Calculated properties

Compound & Case & Theory & Remark & Interatomic distance between bonded F and B atoms [Å] & H···A distance as acceptor A in N–H···A [Å] & Height above the topmost non-hydrogen atom of the adsorbate-free surface [Å] \\
\hline
(111) face of TiN with NH filling all positions of the missing next nitrogen layer & F atom (bonded to B; accepting an H bond from N; one of 3 alike) of intact adsorbed BF3, areal coverage of 1.08 per square nanometer & r2SCAN+rVV10 & an idealized termination & 1.40 & 2.00 & 2.2 \\